Calculated properties

DD-PBE0 on HSE06 geometries gives vanadium on the Ti site in anatase TiO₂ (#141) (charge 0, spin 1/2, about Cs symmetry) a net spin on all the O atoms of 0.00 electrons, a net spin on all the Ti atoms of 0.04 electrons and a net spin on all the V atoms of 0.96 electrons. r²SCAN on HSE06 geometries gives vanadium on the Zr site in monoclinic ZrO₂ (#14) (charge 0, spin 1/2, about C1 symmetry) a net spin on all the O atoms of -0.02 electrons, a net spin on all the V atoms of 1.00 electrons and a net spin on all the Zr atoms of 0.02 electrons.